r²SCAN with HSE06 band edges predicts that V_Al in La₃BeAlS₇ [#173] (in the growth limit that most favours this defect) (remark: further charges may be stable) has a midgap formation energy of -1.09 eV. HSE06 hybrid DFT predicts that the (100) surface of Ba(NO3)Cl [Pnma] (ending in O over half a plane of N, 2 O, Cl and Ba, from the bulk band edges) has a valence band maximum below the vacuum level of 9.11 eV. r²SCAN+rVV10 predicts that a small electron polaron in NaDySe₂ [#166] (remark: no self-trapped carrier was found) has a polaron self-trapping energy of 0.00 eV. r²SCAN with HSE06 band edges gives ordered Sc₀.₂₅Ga₀.₇₅N [#8] a p-type limit of EF − EV of 0.87 eV and an n-type pinning energy below the conduction band minimum of -0.89 eV.